r²SCAN+rVV10 gives the (110) surface of pyrite-type RuS2 [Pa-3] a surface energy γ of 1.94 J/m2.

HSEsol predicts that LiAg4Zn7In4Te16 [I-4] has a computed energy gap of 0.00 eV.

r2SCAN predicts that AlSiCN [P3m1] has an electronic dielectric permittivity εel (r2SCAN meta-GGA) of 5.36.

r2SCAN predicts that Ti2In2C [P-3m1] (no spin) has a formation energy of -0.55 eV atom⁻¹.

HSE06 gives gold(III) phosphate [No. 15] a computed minimum direct band gap of 3.54 eV and a computed band gap in the presence of spin-orbit coupling of 3.62 eV.

r2SCAN gives CuTi6N4 [No. 166] a density of 5.44 g/cm^3, an energy above the convex hull of competing phases of 55 meV/atom, a cohesion energy of 6.12 eV atom⁻¹ and a density of states at the Fermi level of 0.51 per eV per atom.

r2SCAN predicts that silver permanganate [No. 14] has a shear elastic modulus of 12 GPa and a Young's modulus (Y) of 33 GPa.

r2SCAN gives LuAl7Ta16O48 [No. 69] a net spin moment of 0.00 μB/atom.

r²SCAN+rVV10 gives Ag2HgGeSe3S [Cm] a density of 6.30 g/cm^3, an energy above the convex hull of competing phases of 24 meV/atom and a cohesion energy of 3.02 eV atom⁻¹.

BEEF-vdW, on RPBE's structures gives the (010) surface of Cu12Ga3Ge [No. 25] (slab: large) a BEEF-vdW adsorption energy of COOH of -0.11 eV, a BEEF-vdW adsorption energy of HCOO of -1.04 eV and a BEEF-vdW adsorption energy difference (COOH minus HCOO) of 0.93 eV.

r²SCANh gives diamond-cubic germanium [No. 227] a net spin moment of 0.00 μB/atom.

r²SCAN+rVV10 predicts that sodium stannate trihydrate [No. 148] has a net spin moment of 0.00 μB/atom.